With HSE06 hybrid DFT, we obtain for a Ge-on-N substitution (GeN) in wurtzite gallium nitride (charge 0, spin 1/2, about C1 symmetry, nucleus: Ga with 3 N at 1.91 to 1.93 Å and 1 Ge at 2.33 Å, 2.33 Å from the atom with the most spin) (remark: the isotropic part lacks core polarization) an A$_{iso}$(⁶⁹Ga) of 216 MHz and a b(⁶⁹Ga) (axial hf term, A∥ = a + 2b) of 65.3 MHz.